## the gas-phase dissociative ionization e⁻ + PbBr2 → PbBr + Br⁺ + 2 e⁻
PBE0-D3(BJ)//ωB97X-D3(BJ) results
remark: not checked against measurements
thermochemical reaction threshold ΔE(0 K): 14.68 eV

## dissociative ionization channel Ga(allyl)(g) + e⁻ → Ga(g) + allyl⁺(g) + 2 e⁻
CCSD(T)//ωB97X-D3(BJ) results
remark: not checked against measurements
thermochemical reaction threshold ΔE(0 K): 10.36 eV

## vapor-phase abstraction reaction of SiH(CH3)3 with oxygen atoms producing Si(CH3)3 and OH
ωB97M-V//ωB97X-D3(BJ) results
Eckart tunneling correction factor for the highest transition state at 100 °C: 1
Eckart tunneling correction factor for the highest transition state at 200 °C: 1
Eckart tunneling correction factor for the highest transition state at 300 °C: 1
Eckart tunneling correction factor for the highest transition state at 400 °C: 1

## non-crystalline InGaZnO4 formed by cooling at 270 kelvin per picosecond, O atom (bonded to 1 In and 2 Ga; to 1 In, 2 Ga and 1 Zn without the defect; 2.73 Å from the defect) at an O vacancy holding one H (charge -1; as H on metal; the missing O was bonded to 2 In and 2 Zn; nearest metals Zn at 1.8 Å, In at 2.1 Å, Zn at 2.1 Å, In at 2.4 Å and Ga at 3.3 Å)
DFT-r2SCAN results
remark: not checked against measurements; a learned potential made the glass; it may ionize in a larger cell; metals trap two of the electrons, and in HSE06 such forms are almost never as stable as charge +1; without the cell's charged background, about 0.2 eV higher per unit of positive charge; with the core hole its sign may differ
initial-state O 1s core-level binding energy shift relative to the O average in the defect-free film: -0.07 eV
O 1s binding energy shift without final-state effects, relative to the same atom in the absence of the defect: -0.16 eV

## c-indium oxide, substitutional Ca on the In site (Ca_In), charge 0, spin 1/2, on the In site with 6 O at a mean 2.18 Å, about C1 symmetry, nucleus: O with 4 In at 2.13 to 2.29 Å, 2.73 Å from the atom with the most spin
r2SCAN on HSE06 geometries results
remark: a lower, rearranged state exists
eQV_zz/h at the ¹⁷O nucleus: -1.78 MHz
∫(ρ↑ − ρ↓) dV over the atom's Voronoi cell: 0.125 electrons

## wurtzite Al0.75Sc0.25N with Be on 12.5% of the cation sites and compensating vacancies on 4.17% of the N sites, σ = 0, single SQS configuration, Al30Sc12Be6N46
DFT-PBEsol results
remark: the same calculation in r2SCAN+rVV10 missed its lab check
ε_∞,⊥: 5.27
high-frequency dielectric constant parallel to the c axis: 5.55

## gaseous GaMe(vinyl), name: methyl(vinyl)gallium
ωB97M-V//ωB97X-D3(BJ) results
Ga 4p component of the MO emptied upon vertical ionization: 42 %
Ga 4s component of the MO emptied upon vertical ionization: 24 %
C 2p component of the MO emptied upon vertical ionization: 18 %
H 1s component of the MO emptied upon vertical ionization: 5 %
C 2s component of the MO emptied upon vertical ionization: 4 %
portion of the vertically ionised orbital falling outside the shells occupied in the free atoms: 7 %

## Y2ReC2 (yttrium rhenium carbide) in Pnma, r²SCAN geometry, b < a < c setting
DFT-PBEsol results
ρ₀λ product along a (constant mean free path approximation): 20.4 ×10⁻¹⁶ Ω m²
ρ₀λ product along b (constant mean free path approximation): 31.0 ×10⁻¹⁶ Ω m²
ρ₀λ product along c (constant mean free path approximation): 32.6 ×10⁻¹⁶ Ω m²
ρλ product (constant mean free path, from the direction-averaged conductivity): 26.8 ×10⁻¹⁶ Ω m²